Computed values

According to r2SCAN, Mg₅Pd₂In₄ [Pbam] has a V/N of 20.2 A^3/atom.
At the r2SCAN level, Mg3Mn5O4(BO3)4 [P1] shows a V/N of 9.8 A^3/atom.
At the r2SCAN level, AgZn₂InPo₄ [I4̄2m] shows a V/N of 34.5 A^3/atom.
According to r2SCAN, La₂Pd₆Zn [P3̄m1] has a V/N of 18.9 A^3/atom.